r2SCAN predicts that a Mn2SrP2(11-20) slab (space group P-3m1, trigonal) (3.8 Å film) (remark: doubtful: it includes the strain energy of another functional's geometry) has a specific surface energy of 0.81 J/m².

optB88-vdW gives tantalum(IV) selenide (space group P63/mmc, hexagonal) a density of electronic states g(E) within roughly 0.2 eV on either side of the Fermi level of 0.833 states/eV per atom.

PBE predicts that CsCl-type HgLa has an a-axis length of 3.916 Å, a ρ of 9.385 g/cm3, a mean nearest-neighbour distance of 3.392 Å and a mean Hg–neighbor distance (8 nearest neighbors) of 3.392 Å. Experiment gives HgLa (Pm-3m) a = 3.845 Å (CsCl type, 298 K).

revPBE gives a rock-salt lead monosulfide(001) slab (11.8 Å film) (remark: doubtful: it includes the strain energy of another functional's geometry) a specific surface energy of 0.05 J/m².

revPBE+D3(BJ) predicts that a Sb2AsS2(110) slab (space group C2/m, monoclinic) (14.7 Å film) has a valence band maximum below the vacuum level of 5.08 eV.

PBEsol gives the point defect Va_N^0 (next to 6 W) in W2VN3 (space group P-6m2, hexagonal) (24-atom cell, from the pure elements) an E_f of 0.68 eV.

PBE gives a (001)-cut slab of caesium chloride (about 11 Å thick, with Rb for the outermost Cs) a valence band maximum below the vacuum level of 5.90 eV.

PBEsol predicts that an ultrathin sheet of Ge3H (with Br for the outermost H) has a mean nearest-neighbour distance of 2.386 Å, a height difference Δz between the highest and lowest atoms of 11.96 Å and a distance from a substituent to the closest unsubstituted atom of the slab of 2.318 Å.

revPBE+D3(BJ) predicts that SnCuO2 (space group P4mm, tetragonal) has a volume per atom of 14.8 Å^3/atom.

PET-MAD-S 1.6 (machine-learned potential) gives Ga2Al2As3Sb (space group Pmm2, orthorhombic) a G_VRH of 36.77 GPa, a polycrystalline Young's modulus (Hill) of 92.24 GPa, a highest phonon frequency at q = 0 for the cell used in the calculation of 360.7 cm⁻¹, a mixing energy relative to Al4As3Sb and Ga4As3Sb in the Pmm2 structure of 3.090 meV per atom, a VRH Poisson's ratio of 0.254 and a Vickers hardness H_V from an empirical formula of 5.552 GPa.

PBE predicts that a TiZrC2(11-20) slab (space group R-3m, rhombohedral) (9.6 Å film) has a mean nearest-neighbour distance of 2.126 Å, a z_max − z_min of the slab's atomic positions of 7.957 Å and a minimum interatomic distance of 2.039 Å.

PBEsol predicts that a Ru2GeSi(110) slab (space group P4/mmm, tetragonal) (4.2 Å film) has a mean nearest-neighbour distance of 2.469 Å, a z_max − z_min of the slab's atomic positions of 2.281 Å and a minimum interatomic distance of 2.433 Å.

PBE gives a neutral H interstitial in InGaN2 (space group P3m1) (under -1% of biaxial strain in the (0001) plane (on the ordered crystal's own axes), 36-atom cell) a calculated energy of the lowest unoccupied state relative to the highest occupied state of 0.000 eV.

PBE+D3(BJ) predicts that an ultrathin sheet of cupric selenide (space group P4/nmm, tetragonal) (1 layer) has a density of electronic states g(E) within roughly 0.2 eV on either side of the Fermi level of 0.595 states/eV per atom.

PBEsol gives the point defect Va_Mn^0 in cubic manganese hexafluorozirconate (space group Fm-3m, cubic) (32-atom cell) a net spin magnetic moment per cell of 13 μ_B and a maximum atom-resolved spin moment of 3.982 μ_B.

PBE predicts that Ta substituting for Ti (next to 4 Mo and 4 Ru) in Ti3MoRuCo (space group P4mm) (under +0.5% of biaxial strain in the (001) plane, 8.33% Ta) has an a-axis length of 3.093 Å, a cell length c of 9.226 Å, an average distance from the dopant site to its 8 nearest neighbors of 2.724 Å and a per-atom volume change ΔV/V_0 of 0.334 %.

AM05 predicts that a (100)-cut slab of NbTiO4 (about 10 Å thick ({110} on the underlying tetragonal axes)) has a density of electronic states g(E) within roughly 0.2 eV on either side of the Fermi level of 0.429 states/eV per atom.

PBEsol gives ZrCe3O8 (space group Pm-3m, cubic) (remark: doubtful) an average electron effective mass of 6.68 m_0.

r2SCAN predicts that a (11-20)-cut slab of AsP (about 9 Å thick) has a conduction band minimum below the vacuum level of 4.80 eV.

SevenNet-0 (machine-learned potential) gives a titanium monosilicide(110) slab (space group Fm-3m, cubic) (9.0 Å film) a specific surface energy of 1.72 J/m².

r2SCAN predicts that the (110) surface of SnGe (space group F-43m) (4.3 Å film, hydrogen-capped) (remark: doubtful: it includes the strain energy of another functional's geometry) has an E_surf with the bulk solid and H2 molecules as reference states of 0.424 J/m².

rev-vdW-DF2 gives a neutral Se vacancy (next to 3 Sb) in GeSb2Se2Te2 (space group R3m) (28-atom cell) an average outward displacement of the defect's nearest neighbors of -0.070 Å and a largest atomic shift in the host crystal of 0.152 Å.

r2SCAN predicts that the point defect Tl_K in dipotassium hexachlorotungstate (space group Fm-3m, cubic) (1 in 8) (remark: doubtful: it includes the strain energy of another functional's geometry) has a substitution energy of 2.07 eV.

r2SCAN+rVV10 predicts that Ni3SO6 (space group R3) (remark: not the ground state) has a maximum atom-resolved spin moment of 1.650 μ_B.